Within DD-PBE0 on HSE06 geometries, a vacancy–gallium defect pair (V_{O}–Ga_{Hf}) in ordered Hf0.5Zr0.5O2 (space group Pc, #7) (polar orthorhombic phase, Hf and Zr in alternate (001) planes, charge -2, spin 1/2, on the O site with 2 Hf and 1 Zr at a mean 2.11 Å, about C1 symmetry, nucleus: Zr with 7 O at 2.05 to 2.30 Å, with the most spin) (remark: hardly checked against measurements for such a metal; much of the isotropic part may be the PAW potential's error; the isotropic part is numerically unsure by about 3 MHz; the orbital term is left out, and may be large; the isotropic part lacks core polarization) is found to have an isotropic ⁹¹Zr hyperfine coupling a of 36.9 MHz.